Computed values

Compound; System; Functional; Remark; Minimum Ta-Si internuclear distance [Å]; Minimum Ta-Ti internuclear distance [Å]; q_Bader(Ta solute) [e]; Expansion normal to the boundary relative to the clean boundary [Å]
substitutional Ta on Ti sites at the (113) twin boundary in C54 TiSi₂; 2.79 solute atoms nm⁻², cell setting with a shortest and c longest; r²SCAN; the solute's site lies off the boundary plane; 2.50; 3.15; 0.86; 0.02